the reaction AlCl3* + CuI* → AlCl3I* + Cu* on Al-terminated θ-CuAl2(001) / rev-vdW-DF2 / length of the breaking Cu-I bond in the transition state: 3.31 Å / forming Al-I bond distance at the TS: 3.09 Å / ν_imag of the transition state (magnitude, slab frozen): 17 cm-1 / total net Bader charge of the adsorbed species in the TS geometry: -2.53 e / zero-point energy contribution to the forward activation barrier: 0.00 eV